At the r2SCAN+rVV10 with HSE06 band edges level, a K interstitial in rhombohedral GeTe (under the most favourable growth conditions for the dopant, Δμ_K = -2.15 eV relative to the elemental phase) (remark: a lower state may be missing; the guest may have taken a host atom's site; not checked against measurements) shows a ΔEf(q = +1) with the Fermi energy at the VBM of 2.60 eV.

According to PBE0-D3(BJ)//ωB97X-D3(BJ), the gas-phase electron-impact dissociative ionization e + YH2(NH2) → YH(NH2)⁺ + H + 2e (remark: not checked against measurements) has a 0 K thermochemical limit for the reaction of 8.67 eV.

According to r2SCAN+rVV10, atomic S adsorbed on hydroxylated monoclinic HfO2(-111), with 2.3 terminal OH and 2.3 bridging OH per nm² (coverage 0.76 per nm²) (remark: a bond of the surface opens) has a Q_Bader(adsorbate), net of -0.13 e, a vacuum-level change caused by the adsorbate of 0.22 eV and a magnitude of the net Hirshfeld spin moment on the adsorbate of 0.00 Bohr magnetons.

According to HSE06 (relaxed in HSE06), hydrogen interstitial (H_i) in a-In-Ga-Zn-O with In:Ga:Zn = 2:3:1 (remark: a learned potential made the glass; not checked against measurements; the RPA puts such levels lower in energy; some of its traps are shallow in r2SCAN, and may ionise in a larger cell) has a standard deviation among sites of the thermodynamic charge transition level (+1/-1) of 0.28 eV and a standard deviation among sites of the charge-state transition level (+1/-1), after any energetically downhill hop in either charge state of 0.26 eV.

At the GGA-PBEsol level, rutile TiO2 ((101) film strained 50% of the way to the lattice of SnO2, space group P1, the ideal rutile cell's axes) (remark: the same calculation in r2SCAN+rVV10 missed its lab check; r2SCAN+rVV10 missed a lab check of how strain shifts anatase's soft mode; undoped rutile TiO2 comes out much too soft) shows a soft-mode frequency along the a axis of 87 cm⁻¹, a soft-mode frequency ωs in the b direction of 81 cm⁻¹, a soft-mode frequency along the c axis of 87 cm⁻¹, a Δε_soft/ε_ion along a of 0.52, a relative weight of the soft mode in the phonon part of the permittivity (E ∥ b) of 0.13 and a soft-mode share of the c-axis lattice permittivity of 0.73.

According to r2SCAN+rVV10, one Y atom on defect-free freestanding single-layer 1T-PtSe2 (remark: this method missed its lab check) has an E_sheet + E_free atom − E_sheet+atom at the most stable site of 6.07 eV and a ΔE at the most stable site vs. bulk Y of -1.74 eV.

According to HSE06 on r2SCAN geometries, an O atom (bonded to 1 In and 2 Ga; 2.89 Å from the defect) at interstitial H (charge +1; as a hydroxyl; nearest metals Ga at 2.3 Å, Ga at 2.3 Å, Ga at 2.5 Å, Ga at 2.9 Å and In at 3.2 Å) in amorphous InGaO_x (In/Ga = 1/1) (remark: such values missed their lab check; a learned potential made the glass) has a ¹⁷O C_Q of 5.66 MHz.

At the CCSD(T)//ωB97X-D3(BJ) level, the gas-phase DEA pathway from RuF2(NH2) to the fragment anion NH2⁻ and its neutral counterpart RuF2 (remark: not checked against measurements; a ground state's spin is unsure) shows a 0 K thermochemical limit for the reaction of 1.34 eV.